Computed values

crystal & space group & case & functional & remark & result \\
\hline
Au-Sn compound Au$_5$Sn & R32 & - & r2SCAN meta-GGA & - & DOS within ~0.4 eV of E$_F$ 0.276 states/eV per atom \\
Au-Cu-Al compound AuCu$_3$Al$_2$ & I4$_1$/amd & - & HSE12s & - & calculated E$_{gap}$ 0.00 eV \\
Nb-Ru-Ni-Al compound NbRuNiAl & I$\bar{4}$m2 & (100) surface plane, 6.0 Å thick film & DFT (PBEsol) & - & DOS within ~0.2 eV of E$_F$ 0.887 states/eV per atom \\
Mo-Ni compound MoNi$_7$ & P$\bar{6}$m2 & - & r2SCAN meta-GGA & - & cell length a 5.001 Å; c 4.066 Å \\
UO2 & Fm-3m & Cl substituting for O, 1 in 16 & HSE06 hybrid DFT & doubtful: it includes the strain energy of another functional's geometry & energy of substitution -0.26 eV \\
tungstenite (S$_2$W) & P6$_3$/mmc & ruthenium at the tungsten position, 1 in every 8 substituted & vdW-DF-C09 & doubtful & energy of substitution 3.00 eV \\
strontium rhodium aluminum silicide (SrRhAl$_4$Si$_2$) & P4/mmm & thallium at the aluminum position, 1 in every 16 substituted & r2SCAN+SOC & - & DOS within ~0.4 eV of E$_F$ 0.228 states/eV per atom \\
Ca2Ga3Al & Cm & (010) surface, 4.5 Å film & HSEsol & - & calculated E$_{gap}$ 0.00 eV \\